Simulation summary

DFT-LDA gives a thin (110)-oriented layer of CuHfSc₂ (roughly 9 angstroms thick, using the ordered phase's crystallographic axes) a density of states within about 0.2 eV of the Fermi energy of 1.109 states/eV per atom.
N12 predicts that tetragonal InIr₄Y₅ in P4/mmm (remark: doubtful) has a density of states within about 0.2 eV of the Fermi energy of 0.466 states/eV per atom.
AM05 predicts that a tetragonal Ba₂O(100) slab in P4/nmm (12.6-Å-thick slab) has a density of states within about 0.2 eV of the Fermi energy of 0.795 states/eV per atom.
rMS-RPBEl predicts that an isolated sheet of monoclinic Ge₂SbSe₃ in P2₁/m (2 layers thick) has a density of states within about 0.2 eV of the Fermi energy of 0.202 states/eV per atom.
optB88-vdW gives La2Rh2Pd in P4/mbm a density of states within about 0.2 eV of the Fermi energy of 0.469 states/eV per atom.
r2SCAN meta-GGA gives a thin (0001)-oriented layer of NiCo₂Ta (thickness: approx. 12 Å, indexing: ordered cell, substitution: Ir for outermost Co) a density of states within about 0.2 eV of the Fermi energy of 0.676 states/eV per atom, a spin polarization P close to the Fermi level of -22.99 % and a largest atomic spin magnetic moment of 0.732 μ_B.
DFT (PBEsol) predicts that a rhombohedral Au₂Ti₂C(101̄1) slab in R3̄m (10.5-Å-thick slab) has a density of states within about 0.2 eV of the Fermi energy of 0.549 states/eV per atom.
WC gives a tetragonal GaRh₂CaGe(100) slab in I4mm (10.4-Å-thick slab) a density of states within about 0.2 eV of the Fermi energy of 0.560 states/eV per atom.
r2SCAN meta-GGA gives monoclinic Pd₃Pt₄Fe₂ in C2/m a density of states within about 0.2 eV of the Fermi energy of 0.740 states/eV per atom, a spin polarization P close to the Fermi level of -33.13 % and a largest atomic spin magnetic moment of 3.438 μ_B.
DFT (PBEsol) gives a tetragonal Pd₃CoFe₂(110) slab in P4/mmm (7.5-Å-thick slab) a density of states within about 0.2 eV of the Fermi energy of 0.965 states/eV per atom, a spin polarization P close to the Fermi level of -75.86 % and a largest atomic spin magnetic moment of 3.156 μ_B.
DFT (PBEsol) predicts that the (001) surface of LaO in I-43m (11.1 Å film) has a density of states within about 0.2 eV of the Fermi energy of 0.556 states/eV per atom.
MS0 predicts that a tetragonal IrUSi₃(100) slab in I4mm (6.2-Å-thick slab) has a density of states within about 0.2 eV of the Fermi energy of 0.718 states/eV per atom, a spin polarization P close to the Fermi level of 37.19 % and a largest atomic spin magnetic moment of 2.504 μ_B.
HISS+SOC predicts that a tetragonal RhWV₂(110) slab in P4/mmm (8.6-Å-thick slab) has a density of states within about 0.2 eV of the Fermi energy of 0.505 states/eV per atom.
r2SCAN meta-GGA predicts that the (100) surface of Fe3Co in P4/nmm (7.0 Å film) has a density of states within about 0.2 eV of the Fermi energy of 0.619 states/eV per atom, a spin polarization P close to the Fermi level of -49.90 % and a largest atomic spin magnetic moment of 3.240 μ_B.
HISS predicts that the (100) surface of PtNi2Ga in I-4m2 (5.6 Å film) has a density of states within about 0.2 eV of the Fermi energy of 0.457 states/eV per atom.
DFT-LDA gives a tetragonal CoUAs₂(100) slab in P4/nmm (7.8-Å-thick slab) a density of states within about 0.2 eV of the Fermi energy of 1.958 states/eV per atom, a spin polarization P close to the Fermi level of 50.78 % and a largest atomic spin magnetic moment of 1.301 μ_B.
DFT (PBEsol) predicts that a thin (101̄0)-oriented layer of AlK₂F₆ (thickness: approx. 10 Å, indexing: ordered cell, substitution: Rb for outermost K) has a density of states within about 0.2 eV of the Fermi energy of 1.534 states/eV per atom.
rVV10 predicts that an isolated sheet of monoclinic Fe₂NbTe₃ in P2₁/m (1 layer thick) has a density of states within about 0.2 eV of the Fermi energy of 0.432 states/eV per atom, a spin polarization P close to the Fermi level of -12.63 % and a largest atomic spin magnetic moment of 2.425 μ_B.
rev-vdW-DF2 predicts that a tetragonal AuRh₂Zr₂(100) slab in P4/mbm (3.7-Å-thick slab) has a density of states within about 0.2 eV of the Fermi energy of 1.343 states/eV per atom.
HSE06 hybrid DFT gives a tetragonal Ni₂PdCo(110) slab in P4/mmm (3.6-Å-thick slab) (remark: doubtful: the run may have ended in a false, metastable or unconverged electronic or spin state) a density of states within about 0.2 eV of the Fermi energy of 0.214 states/eV per atom, a spin polarization P close to the Fermi level of -5.64 % and a largest atomic spin magnetic moment of 2.333 μ_B.
r2SCAN+SOC gives an orthorhombic AgYMg₄(001) slab in Pmma (22.9-Å-thick slab) a density of states within about 0.2 eV of the Fermi energy of 0.553 states/eV per atom.
DFT (PBEsol) predicts that a tetragonal ordered Mg₀.₂Cd₀.₈O(001) slab in I4/mmm (11.5-Å-thick slab) has a density of states within about 0.2 eV of the Fermi energy of 0.211 states/eV per atom.
DFT (PBEsol) gives a monoclinic Cr₂Y₂C₃(010) slab in C2/m (5.0-Å-thick slab) a density of states within about 0.2 eV of the Fermi energy of 0.615 states/eV per atom.
DFT (PBEsol) gives a tetragonal Hf₃Si(100) slab in I4/mmm (8.2-Å-thick slab) a density of states within about 0.2 eV of the Fermi energy of 1.146 states/eV per atom.